clean InP(110), reaction Mg(C5H5)2(g) → MgC5H5* + C5H5* (dissociative adsorption; MgC5H5 goes to the In atom and C5H5 to the P atom) at two top atoms that face each other across a trough (bare In and bare P), 1.47 nm² cell by r²SCAN+rVV10 (remark: not checked against measurements) → precursor-state adsorption energy before reaction (negative = bound) -1.10 eV, reaction energy relative to the separated reactants 0.11 eV
InN(0001) 2×2 (N adatoms, H-covered), reaction Zn(C2H5)2(g) + H* → ZnC2H5* + C2H6(g) (exchange with a surface group; the molecule's C atom bonds to the surface group's H atom, and the rest of the molecule stays on the surface) at a surface N adatom, 1.30 nm² slab cell by RPBE//r²SCAN+rVV10 (remark: not checked against measurements) → precursor-state adsorption energy before reaction (negative = bound) 0.46 eV, reaction energy ΔE, separated reactants → separated products -0.72 eV, ΔE_rxn from the separated reactants to the adsorbed products, prior to desorption -0.51 eV, desorption energy of the volatile product -0.22 eV
hydroxylated monoclinic-phase HfO2 (-111), OH site density 2.3 per nm² terminal plus 2.3 per nm² bridging, reaction O-SiH2(NHtBu)* + H2O → O-SiH2(OH)* + tBuNH2 (co-reactant's ligand exchange; following O-H* + SiH2(NHtBu)2 → O-SiH2(NHtBu)* + tBuNH2; the grafted Si is bonded to two O of the surface), 1.31 nm² slab cell by r²SCAN+rVV10 (remark: not checked against measurements) → precursor-state adsorption energy before reaction (negative = bound) -1.40 eV, energy change from the separated reactants to the separated products, at the energetically preferred site found -0.53 eV
a-HfF4, ligand transfer F* + CCl4 → Cl* + CFCl3, which hands Cl to a top Hf atom (originally bonded to 6 F), lateral cell area of 1.39 nm² by RPBE//r²SCAN+rVV10 (remark: not checked against measurements; one site of one small amorphous model) → adsorption energy of the unreacted molecule (negative = exothermic) 0.41 eV, overall reaction energy, separated reactants to separated products 0.11 eV, ΔE_rxn (separated reactants → adsorbed products, before desorption) 0.90 eV, energy to desorb the gaseous product -0.78 eV
α-cristobalite SiO2(101) with single silanols (one OH per surface Si) at 4.9 per nm², reaction O-Mn(iPr-amd)* + H2 → O-MnH* + HiPr-amd (co-reactant's ligand exchange; following O-H* + Mn(iPr-amd)2 → O-Mn(iPr-amd)* + HiPr-amd; the grafted Mn is bonded to one O and one OH of the surface; iPr-amd = N,N'-diisopropylacetamidinato), 1.63 nm² slab cell by ωB97M-V//r²SCAN+rVV10 (remark: not checked against measurements) → precursor-state adsorption energy before reaction (negative = bound) -0.10 eV, reaction energy ΔE, separated reactants → separated products 1.46 eV, ΔE_rxn from the separated reactants to the adsorbed products, prior to desorption -0.02 eV, desorption energy of the volatile product 1.49 eV
Ge(100)-(2×1), with one H on each dimer atom, etch step (*Ge)2(*GeH)Ge• + CCl4(g) → (*Ge)2(*GeH)GeCl + CCl3(g) (the dangling bond taking Cl from CCl4), 1.28 nm² cell by HSE06-D3(BJ)//r²SCAN+rVV10 (remark: not checked against measurements) → adsorption energy of the pre-reaction complex (negative if exothermic) -0.39 eV, overall reaction energy (isolated reactants to isolated products) -0.96 eV, ΔE (separated reactants → adsorbed products) -1.24 eV, E_des of the gaseous product 0.28 eV
bare GaSb(110), reaction Ga(CH3)3(g) → Ga(CH3)2* + CH3* (dissociative adsorption; Ga(CH3)2 goes to the Sb atom and CH3 to the Ga atom) at two bonded surface atoms (bare Ga and bare Sb), 1.58 nm² slab cell by r²SCAN+rVV10 (remark: not checked against measurements) → precursor-state adsorption energy before reaction (negative = bound) -0.88 eV, reaction energy relative to the separated reactants -1.23 eV
pristine MgO(100) surface, ligand transfer O* + BF3 → O-BF2* + F*, which hands F to a top Mg atom (originally bonded to 5 O), lateral cell area of 1.41 nm² by ωB97M-V//r²SCAN+rVV10 (remark: not checked against measurements) → adsorption energy of the unreacted molecule (negative = exothermic) -2.25 eV, reaction energy from the separated reactants to the product 0.00 eV
β-Si3N4(0001) with 6.0 NH2 and 6.0 NH per nm², reaction Ga-N-H* + BCl3 → Ga-N-BCl2* + HCl (next cycle's ligand exchange; following N-H* + GaMe3 → N-GaMe2* + CH4 and then N-GaMe2* + NH3 → N-GaMe(NH2)* + CH4 and then N-GaMe(NH2)* + NH3 → N-Ga(NH2)2* + CH4; the grafted Ga is bonded to one N and one NH2 of the surface), 1.50 nm² cell by rev-vdW-DF2//r²SCAN+rVV10 (remark: not checked against measurements) → energy of adsorption of the unreacted species (exothermic taken as negative) -2.10 eV, overall reaction energy ΔE (isolated reactants → isolated products) -0.67 eV, E_rxn at the preferred site among those considered (non-interacting reactants to non-interacting products) -0.88 eV, energy of the adsorbed products relative to the separated reactants, prior to desorption -1.26 eV, energy of desorption of the volatile reaction product 0.59 eV
clean In0.5Ga0.5As(110), etch step COF2(g) → COF (on 1 As) + F (on 1 In) (COF2 breaking its C-F bond), periodic slab with a lateral area of 1.46 nm² by rev-vdW-DF2//r²SCAN+rVV10 (remark: not checked against measurements; the adsorbed state is a chemically bound adduct; the alloy is an ordered stand-in; the path starts from an adduct) → adsorption energy of the pre-reaction complex (negative if exothermic) -0.51 eV
chlorinated rutile TiO2(110) (2.6 terminal Cl/nm², 2.6 bridging Cl/nm²), etch step *TiCl + HF(g) → *TiCl-F + H (on 1 O) (HF splitting its H-F bond), lateral cell area of 1.15 nm² by rev-vdW-DF2//r²SCAN+rVV10 (remark: not checked against measurements; includes the strain of a crowded layer; sensitive to the slab's thickness) → adsorption energy of the unreacted molecule (negative = exothermic) -0.80 eV
clean GaN(0001)-2×2 with Ga adatoms, reaction B(C2H5)3(g) → B(C2H5)2* + C2H5* (dissociative adsorption; B(C2H5)2 goes to the Ga adatom and C2H5 to the Ga rest atom) at an adatom and the nearest rest atom (bare Ga and bare Ga), 1.05 nm² cell by rev-vdW-DF2//r²SCAN+rVV10 (remark: not checked against measurements) → precursor-state adsorption energy before reaction (negative = bound) -0.63 eV, reaction energy relative to the separated reactants -0.31 eV